Calculated properties

1. BaCa4Te5 (C2/m), -4.5% biaxial strain in the (001) plane, other dimensions held: GGA-PBEsol energy relative to the unstrained cell 45.53 meV/atom, mean in-plane stress, positive in tension -5.473 GPa
2. Ca₂CuSi (calcium copper silicide) (No. 38): LAK density of states within about 0.2 eV of the Fermi level 0.475 states/eV per atom, mean Fermi velocity 4.144 10⁵ m/s
3. CsIrSe₂ (cesium iridium selenide) (No. 160): GGA-PBEsol elastic constant C13 35.85 GPa, elastic constant C33 85.84 GPa, elastic constant C44 28.53 GPa, Poisson's ratio (Hill average) 0.273, longitudinal speed of sound in a polycrystal 3.674 km/s, transverse speed of sound in a polycrystal 2.054 km/s
4. ordered BiAl₀.₇₅Ga₀.₂₅O₃ (No. 2): HSE energy of formation -1.9 eV per atom